formula & symmetry & theory & result \\
\hline
La3Rh4In2 & C2/m & DFT (r2SCAN) & unscreened Drude plasma energy 3.37 eV; lowest unscreened intraband plasma energy over electric-field directions 2.43 eV; energy of the lowest-lying plasmon 11.33 eV; solar absorptance of an opaque sample 43 %; daylight transmittance of a 10 nm film 25 %; hyperbolic bandwidth 0.00 eV \\
La$_{2}$AgZn$_{6}$ & Fm$\bar{3}$m, #225 & DFT (r2SCAN) & La 5d partial density of states at the Fermi level per eV per La atom 2.02; La 4f partial density of states at the Fermi level per eV per La atom 0.13; Ag 4d partial density of states at the Fermi level per eV per Ag atom 0.058; Zn 3d partial density of states at the Fermi level per eV per Zn atom 0.014 \\
La$_{4}$BBrCl$_{4}$ & C2/m, #12 & hybrid DFT (HSE06) & calculated bandgap 0.00 eV \\
Mg$_{4}$Rh$_{3}$Zn & I4/mmm, #139 & DFT (r2SCAN) & G-modulus 56.4 GPa; modulus of elasticity in tension 144 GPa; Poisson's ratio 0.28; mass density 6.48 g/cm^3; hydrostatic bulk modulus 110 GPa; A$_{U}$ 0.94 \\
Ta$_{2}$RuPd & P4/mmm, #123 & DFT (r2SCAN) & unscreened Drude plasma energy 5.25 eV; lowest unscreened intraband plasma energy over electric-field directions 3.30 eV; energy of the lowest-lying plasmon 13.72 eV; solar absorptance of an opaque sample 37 %; daylight transmittance of a 10 nm film 16 %; hyperbolic bandwidth 0.00 eV \\
Ca$_{2}$MnAl$_{2}$Si$_{3}$O$_{13}$ & P2$_{1}$/m, #11 & r²SCAN+U & electron effective mass along b 10 m₀ \\
Sr$_{4}$GaAs$_{4}$ & P4$_{2}$/nmc, #137 & r²SCAN+rVV10 & average Bader volume per Sr atom 20.4 Å^3; average Bader volume per Ga atom 15.2 Å^3; average Bader volume per As atom 40.9 Å^3 \\
Au$_{4}$ZnAl$_{2}$ & Pbam, #55 & DFT (r2SCAN) & volume 17.7 Å^3/atom \\